First-principles data

formula & space group & system & functional & result \\
\hline
Ba2ZnO3 & C2/c & substitutional Eu on the Ba site, crystallographic site 8f, atomic coordinates (0.24, 0.1, 0.93) & HSE06 hybrid DFT & (0/+1) donor level above the valence band 2.45 eV; (0/+1) donor level below the conduction band 1.96 eV \\
orthorhombic yttrium(III) fluoride & - & substitutional O on the F site, on the 4c site with fractional coordinates (0.48, 0.25, 0.91) & r²SCAN with HSE06 band edges & (0/+1) donor level above the valence band 1.96 eV; (0/+1) donor level below the conduction band 8.30 eV; (−1/0) acceptor level above the valence band 4.18 eV; (−1/0) acceptor level below the conduction band 6.07 eV \\